| Formula | Symmetry | Case | Method | Remark | Result | measured |
|---|---|---|---|---|---|---|
| AcSbS$_{3}$ | P2$_{1}$/c | - | r²SCAN+rVV10 | - | atomic volume 25.5 Å^3/atom | - |
| TiVMoSe$_{5}$ | P2$_{1}$/m | - | r²SCAN+rVV10 | - | largest local moment 2.09 μ_B; J$_{s}$ 0.00 T; absolute value of the spin polarization at E$_{F}$ 0.00 %; energetic preference for ferromagnetism over the lowest-lying alternative ordering -126 meV per magnetic atom | - |
| indium nitride | - | - | HSE | - | calculated minimum direct band gap 0.67 eV | band gap 0.7 eV (approximate) |
| Sc$_{2}$Ti$_{2}$O$_{7}$ | Amm2 | - | r²SCAN | - | formation energy from the elements -3.51 eV atom⁻¹ | - |
| Al$_{2}$SbAs | I$\bar{4}$2d | - | HSE | - | calculated band gap 1.84 eV | - |
| Fe$_{3}$IrO$_{6}$ | R$\bar{3}$ | - | HSE | - | calculated minimum direct band gap 2.12 eV | - |
| Rb2Ti2C9S4 | P-3m1 | double counting: fixed, bands: r2scan, kelvin: 600 | r²SCAN+DMFT at 600 K with a fixed double counting | - | magnetic-ion contribution to the states at the poorer edge of the DMFT gap (0 if there is no gap or a wide band sets it) 0.00 % | - |
| BiV2O6 | P21/m | - | r²SCAN | - | largest local moment 0.45 μ_B; J$_{s}$ 0.11 T; energetic preference for ferromagnetism over the lowest-lying alternative ordering 1 meV per magnetic atom | - |
| B20 cobalt monosilicide | P2$_{1}$3 | (201) slab, non-spin-polarized | GGA-PBEsol | - | surface energy γ 2.47 J/m^2 | - |
| Fe$_{2}$Ni$_{2}$PdAs$_{4}$ | P2$_{1}$/m | - | r²SCAN+rVV10 | - | density 8.09 g/cm3; energy above the convex hull of competing phases 92 meV/atom; cohesive energy E$_{c}$ 4.21 eV atom⁻¹; D(E$_{F}$) 0.46 per eV per atom | - |
| NaZnAl$_{2}$N$_{3}$ | Pnnm | - | r²SCAN | - | calculated band gap 1.97 eV | - |
| Ba4Mn2TaSbO11F | Cmc21 | - | r²SCAN | - | largest local moment 3.88 μ_B; J$_{s}$ 0.00 T; energetic preference for ferromagnetism over the lowest-lying alternative ordering -12 meV per magnetic atom | - |
| Cd$_{2}$Mn$_{3}$O$_{8}$ | C2/m | - | r²SCAN | - | G 57 GPa; Young modulus 153 GPa | - |
| BaNiC | P3 | - | r²SCAN | - | formation energy from the elements -0.02 eV atom⁻¹ | - |
| AgNbO$_{2}$(O$_{2}$) | Pc | - | r²SCAN | - | density 5.96 g/cm3; energy above the convex hull of competing phases 195 meV/atom; cohesive energy E$_{c}$ 5.00 eV atom⁻¹ | - |
| Ag$_{4}$PtSe$_{3}$ | P$\bar{1}$ | - | r²SCAN+rVV10 | - | formation energy from the elements -0.17 eV atom⁻¹ | - |
| Sr$_{3}$Co$_{2}$O$_{5}$Br$_{2}$ | Ccce | - | r²SCAN+U+rVV10 | - | G 36 GPa; Young modulus 89 GPa | - |
| Sc2In2N3 | P-3m1 | no spin | r²SCAN | - | atomic volume 13.9 Å^3/atom | - |
| CrAl$_{3}$ | I4/mmm | - | r²SCAN | - | magnetic moment per atom 0.00 Bohr magnetons per atom | - |
| HgCd$_{2}$BeTe$_{4}$ | I$\bar{4}$2m | - | r²SCAN+rVV10 | - | atomic volume 31.0 Å^3/atom | - |
| Cr1 Ni2 O6 Ru1 | R-3, no. 148 | - | r²SCAN+U | - | density 6.00 g/cm3; energy above the convex hull of competing phases 67 meV/atom | - |
| Co$_{2}$MnO$_{5}$(OH) | Pmn2$_{1}$ | - | r²SCAN | the magnetic order is undecided | largest local moment 2.32 μ_B; J$_{s}$ 0.00 T; energetic preference for ferromagnetism over the lowest-lying alternative ordering -2 meV per magnetic atom | - |
| Ti$_{5}$Ge$_{4}$ | Pnma | - | r²SCAN | - | atomic volume 16.0 Å^3/atom | - |
| MoNi$_{4}$P | P$\bar{6}$2m | - | r²SCAN | - | magnetic moment per atom 0.48 Bohr magnetons per atom | - |